According to PBEsol, trigonal LaAl2Si2 (space group P-3m1, #164) has a ΔHf of -0.42 eV atom⁻¹. According to r2SCAN, YPd4Cu2Cd (space group R-3m) has a ΔHf of -0.44 eV atom⁻¹. According to BEEF-vdW, trigonal TaSn2PtS8 (space group P3m1, #156) (remark: doubtful: it includes the strain energy of another functional's geometry) has a ΔHf of -0.53 eV atom⁻¹. At the r2SCAN level, tetragonal CaAl2S4 (space group I4/m, #87) shows a ΔHf of -1.58 eV atom⁻¹.